PBEsol ΔSCF on r2SCAN+rVV10 geometries run on Mo(110), with half a layer of O in threefold hollows (2×1), surface Mo atom (bonded to 14 Mo; 3.4 Å below the surface's top heavy atom; one of 16 alike) finished: Mo 3d5/2 XPS peak position on a Fermi-referenced binding-energy scale calibrated with one measured line = 227.98 eV, Mo 3d5/2 chemical shift referenced to the substrate's own Mo 3d5/2 line = 0.08 eV